Simulation summary

Q: What does optB88-vdW give for Li2ZnGeS2Se2 (C2) (remark: doubtful)?
A: The mh* (harmonic average over directions) is 0.585 m0.

Q: What does WC give for Cs3RbS2 (P-4m2) (remark: doubtful)?
A: The mh* (harmonic average over directions) is 3.134 m0.

Q: What does r2SCAN give for MgAg2SiSe4 (Pmn2_1)?
A: The mh* (harmonic average over directions) is 0.878 m0.

Task: estimate the r2SCAN+rVV10 result for Zn4S2SeTe (Amm2).
Answer: mh* (harmonic average over directions) 0.309 m0

Task: estimate the r2SCAN+D4 result for Ag3TlBi2O6 (C2/m).
Answer: mh* (harmonic average over directions) 1.640 m0

Task: estimate the r2SCAN+rVV10 result for Mg2Cd2ZnSe5 (Imm2).
Answer: mh* (harmonic average over directions) 0.680 m0

Task: estimate the LAK result for Cd4Se3O (P-43m).
Answer: mh* (harmonic average over directions) 0.201 m0 and excess enthalpy over a mechanical mixture of F-43m CdSe and F-43m CdO 72.40 meV per atom

Q: What does TASK give for InAl2NP2 (I-4m2)?
A: The mh* (harmonic average over directions) is 0.329 m0.

Task: estimate the PBEsol result for La2ScAlO6 (R-3) (remark: doubtful).
Answer: mh* (harmonic average over directions) 1.012 m0

Task: estimate the TASK result for NaScS2 (P-3m1).
Answer: mh* (harmonic average over directions) 0.562 m0

Q: What does r2SCAN give for YInO2S (P4mm) (remark: doubtful)?
A: The mh* (harmonic average over directions) is 0.758 m0.

Task: estimate the LDA result for B4AsP3 (P6_3mc).
Answer: mh* (harmonic average over directions) 0.354 m0

Q: What does r2SCAN give for InGaAl2Sb3As (Cm) (remark: doubtful: the gap is so narrow that the bands may be inverted)?
A: The mh* (harmonic average over directions) is 0.082 m0.

Q: What does r2SCAN give for RbK2H3 (Immm)?
A: The mh* (harmonic average over directions) is 2.040 m0.

Task: estimate the r2SCAN result for Y3BiO7 (Cmcm).
Answer: mh* (harmonic average over directions) 1.522 m0

Q: What does r2SCAN give for Cd3Hg2Zn2Se7 (R3m)?
A: The mh* (harmonic average over directions) is 0.144 m0.

Task: estimate the r2SCAN+D3(BJ) result for Zn2Al2O5 (Ima2) (remark: doubtful).
Answer: mh* (harmonic average over directions) 1.905 m0

Q: What does GLLB-SC give for Be2CdHgSe4 (I-4)?
A: The mh* (harmonic average over directions) is 0.457 m0.

Task: estimate the r2SCAN result for CsRbPb2I6 (Pmn2_1).
Answer: mh* (harmonic average over directions) 0.923 m0, GH 6.30 GPa, VRH-averaged elastic modulus E 16.28 GPa, largest normal-mode wavenumber at the simulation cell's Brillouin-zone center 116.8 1/cm, excess enthalpy over a mechanical mixture of Pnma CsPbI3 and Pnma RbPbI3 -0.094 meV per atom and VRH Poisson's ratio 0.292

Q: What does LAK give for Ca2TiPtO6 (I4/m) (remark: doubtful)?
A: The mh* (harmonic average over directions) is 1.901 m0.

Q: What does PBEsol give for LiTlHfF6 (P312)?
A: The mh* (harmonic average over directions) is 1.300 m0, the GH is 10.88 GPa, the VRH-averaged elastic modulus E is 28.79 GPa, the elastic stiffness c11 is 47.58 GPa and the elastic stiffness c12 is 22.75 GPa.

Task: estimate the optB88-vdW result for BaSr3C8 (C2) (remark: doubtful).
Answer: mh* (harmonic average over directions) 3.767 m0

Task: estimate the r2SCAN result for Na2ZnPbSeS3 (Cm) (remark: doubtful).
Answer: mh* (harmonic average over directions) 1.452 m0

Task: estimate the revTPSS result for Bi2OTe2 (Cmc2_1) (remark: doubtful).
Answer: mh* (harmonic average over directions) 0.509 m0